Computed values

1T-HfS2 in #164 was studied in LDA, where its volume per atom equals 20.7 Å^3/atom.

Within r²SCAN, WNi3 in #123 is found to have a cell parameter a of 2.626 Å, a lattice constant c of 6.876 Å, a D_calc of 12.61 g/cc and a nearest-neighbor distance averaged over all atoms of 2.494 Å.